First-principles data

| crystal | case | method | remark | peak cross-section of the O K-edge absorption (1st of 3 peaks) [Mb] | peak cross-section of the O K-edge absorption (2nd of 3 peaks) [Mb] | peak cross-section of the O K-edge absorption (3rd of 3 peaks) [Mb] |
|---|---|---|---|---|---|---|
| low-density non-crystalline InGaZnO4 (mass density 5.24 g/cm³) | O atom (neighbours Ga at 1.85 Å (which has 5 O), Zn at 1.85 Å (4 O), In at 2.11 Å (5 O)), quenched structure 7, no defects, broadening of 1 eV, energy axis shifted so the ZnO peak matches experiment | r²SCAN with a full core hole | not checked against measurements; a learned potential made the glass | 1.41 | 0.35 | 0.34 |